N transfer from adsorbed CH2N to the Ni/Si-terminated NiSi(010) surface (unit cell with b < a < c) to give CH2* and N* by optB88-vdW//rev-vdW-DF2 (remark: the same calculation in rev-vdW-DF2 missed its lab check) -> barrier height from the adsorbed reactant to the transition state 1.28 eV
bilayer of HfSSe (S-Hf-Se from the bottom) in AbC BaC stacking, sites lettered from the bottom, anions in capitals by HSE06 on r²SCAN+rVV10 geometries (remark: not checked against measurements) -> calculated E_gap 1.46 eV
ZrHfO4 (space group Pc), lanthanum–nitrogen complex (La_Hf–N_O), polar orthorhombic phase, Hf and Zr in alternate (001) planes, charge 0, on the O site with 2 Hf at 2.12 to 2.24 Å and 2 Zr at 2.15 to 2.26 Å, atom: Hf with 6 O at 2.00 to 2.24 Å and 1 N at 2.14 Å, 2.1 Å from the defect by r²SCAN ΔSCF (remark: such values missed their lab check, which had only other elements; the frozen core may make Hf's shifts 10 to 20% too large) -> Hf 4f BE shift vs. pristine crystal -0.30 eV, initial-state contribution to the Hf 4f core-level shift relative to the perfect crystal -0.24 eV, final-state term of the Hf 4f CLS (referenced to the defect-free bulk) -0.06 eV
methylated silica glass (SiCOH) with equal numbers of methyl groups and Si atoms (simulation cell Si22C22O33H66), one Cl2 molecule, at one cell's lowest site, centred 2.24 Å from the nearest atom of the undisturbed glass, closest contact Cl to O 2.68 Å by PBE0-D3(BJ) on r²SCAN+rVV10 geometries (remark: not checked against measurements; the glass is a bond-switching model; for the intact gas, which may also react with the glass) -> E_sol (vs. free gas, < 0 if bound) -0.28 eV
the gas-phase protolysis Ga(OH)F2 + H2O → Ga(OH)2F + HF by collision-limit rate theory on ωB97M-V//ωB97X-D3(BJ) (remark: this method missed its lab check on rates; no saddle was found, and the real rate may be far lower) -> upper bound on log10(reaction probability per collision) at 100 °C (high-pressure limit) -3.6, upper bound on log10(reaction probability per collision) at 200 °C (high-pressure limit) -3.0, upper bound on log10(reaction probability per collision) at 300 °C (high-pressure limit) -2.5, upper bound on log10(reaction probability per collision) at 400 °C (high-pressure limit) -2.3
amorphous In-Ga-Zn-O (In:Ga:Zn = 1:4:1), O atom (bonded to 3 Ga; 2.91 Å from the defect) at an O vacancy holding one H (charge +1; as H on metal; the missing O was bonded to 2 Ga and 1 Zn; nearest metals Zn at 1.6 Å, Ga at 1.7 Å, Ga at 3.1 Å, Ga at 3.1 Å and Ga at 3.3 Å) by HSE06 on r²SCAN geometries (remark: such values missed their lab check; a learned potential made the glass) -> C_Q (e²qQ/h) of ¹⁷O 5.69 MHz
strontium- and germanium-codoped wurtzite AlN, with 4.17% and 4.17% of cation sites occupied, respectively, stress-free, one quasi-random Al44Sr2Ge2N48 cell, uniform polarization reversal through the layered hexagonal structure by r²SCAN+rVV10 -> volume per cation at the transition state 20.30 Å³, c/a ratio at the transition state 1.282, calculated E_gap (at the transition state) 2.83 eV
initially bare TiN(100), after adding 8.4 Cl per nm², one impact of a neutral 25 eV Ar atom, incident along the normal, on a line that passes 1.36 Å from Cl 2.2 Å above the top and 1.01 Å from N 0.3 Å below the top, slab at 0 K, depths below the host's highest atom, negative above it by r²SCAN molecular dynamics (remark: one trajectory, not a mean) -> nearest-neighbor distance of the projectile at t = 192.8 fs 4.01 angstrom
4H-SiC, magnesium–oxygen complex (Mg_Si–O_i), 4H polytype, charge +1, spin 1/2, on the quasi-cubic site of Si, about C1 symmetry, nucleus: Si with 4 C at 1.86 to 1.90 Å, 1.87 Å from the atom with the most spin by HSE06 (remark: the isotropic part lacks core polarization) -> smallest-magnitude principal value of the ²⁹Si hyperfine tensor 27.6 MHz, median-magnitude eigenvalue of A(²⁹Si) 28.4 MHz, ²⁹Si HF tensor principal value Aii (largest in magnitude) 29.9 MHz
conversion of adsorbed Pt(cod) into adsorbed Pt(cyclo[CH2CH2CHCHCH2CHCHCH]) and adsorbed H on Pt(111), cod: 1,5-cyclooctadiene by r²SCAN+rVV10//rev-vdW-DF2 (remark: the same calculation in rev-vdW-DF2 missed its lab check) -> barrier height from the adsorbed reactant to the transition state 1.18 eV
rutile TiO2 (space group P4_2/mnm), nickel substitutional on titanium, charge +2, spin 1, about Cs symmetry, nucleus: O with 3 Ti at 1.88 to 2.13 Å, 2.74 Å from the atom with the most spin by HSE06 (remark: a lower, rearranged state exists; the ground state is unsure) -> ¹⁷O HFC principal value Aii (lowest in magnitude) -0.34 MHz, ¹⁷O A-tensor eigenvalue of intermediate magnitude -6.26 MHz, ¹⁷O principal hyperfine coupling constant (largest in magnitude) -8.75 MHz, core spin-polarisation contribution to A_iso(¹⁷O) 3.77 MHz
bare GaN(10-10) surface, band of the antisymmetric Ga-N stretch of N bonded to three Ga and Hf (mixed with the symmetric Hf-N stretch of N bonded to three Ga and Hf; the highest in wavenumber of 3 such; one mode per cell) at the reacting site after the step HfCl4 → HfCl3* + Cl*, 1.0 nm² cell by PBEsol (remark: not checked against measurements; the product may have lower forms; rough, from few k-points) -> sum of the two in-plane components of the infrared intensity per cell 350 km/mol
gaseous BH2(vinyl), name: vinylborane by binary-encounter-Bethe (BEB) theory on G0W0 levels//ωB97X-D3(BJ) (remark: this method missed its lab check) -> maximum total ionisation cross section by electron impact 7.87 Å²
inward diffusion of F at the Si-terminated C49-TiSi2(021) surface, axes a < c < b, 1.2 F atoms/nm², from its most stable site up to 2.37 Å deep to that 2.37 to 4.73 Å deep by BEEF-vdW on rescaled rev-vdW-DF2 geometries (remark: not checked against measurements; the real surface would probably be partly covered by its own adatoms; a host atom moved far off its site; metastable, as a structure with a displaced host atom lies lower; a lower route may have been missed) -> overall barrier height excluding zero-point energy 1.08 eV
a-InGaO (In:Ga = 1:2), O atom (neighbours Ga at 1.88 Å (which has 3 O), Ga at 1.88 Å (4 O), Ga at 1.92 Å (4 O); 2.52 Å from the defect) at an O vacancy holding one H (charge -1; as H on metal; the missing O was bonded to 3 Ga; nearest metals Ga at 1.6 Å, Ga at 2.1 Å, Ga at 2.9 Å, In at 3.1 Å and In at 3.4 Å) by LAK ΔSCF on r²SCAN geometries (remark: not checked against measurements; a learned potential made the glass; metals trap two of the electrons, and in HSE06 such forms are almost never as stable as charge +1; includes a lasting rearrangement of the glass; without the cell's charged background, about 0.2 eV higher per unit of positive charge) -> O 1s XPS binding energy shift vs. the mean over O atoms in the defect-free film 0.51 eV
NH2/NH-terminated β-Si3N4(0001) with 6.0 NH2 nm⁻² and 6.0 NH nm⁻², Ta atom (in C8H21N3Ta; bonded to 3 N, and to N of the surface) of the adsorbed product of the step N-Ta(NtBu)(NEt2)2* + NH3 → N-Ta(NtBu)(NH2)(NEt2)* + HNEt2 (earlier: Ta(NtBu)(NEt2)3 binds at N-H and loses NEt2 as HNEt2), coverage 0.67 per nm² by r²SCAN on r²SCAN+rVV10 geometries (remark: the product may have lower forms) -> ground-state Bader charge of Ta 2.46 e, Q_Bader of Ta (final state, incl. core-hole charge) 2.23 e, number of electrons gained by the adsorbate on core-hole formation from Bader analysis, which overestimates the charge transfer 0.32